First-principles data

compound	system	method	remark	H rise (t = 1.42 fs) [Å]	H rise (t = 2.96 fs) [Å]	H rise (t = 4.82 fs) [Å]	H rise (t = 7.19 fs) [Å]	H rise (t = 11.53 fs) [Å]	H rise (t = 18.55 fs) [Å]
HF-modified a-HfO2 (10.0 HF per nm² added to the bare surface)	recoil ejection of H from the surface, one trajectory with 7.709 eV imparted along the outward normal to H lying 2.12 Å below the uppermost atom and held to the surface by 1 H-F bond, 1.19 nm² surface cell at 0 K	r²SCAN molecular dynamics	a learned potential made the glass	0.54	1.07	1.58	2.02	2.51	3.03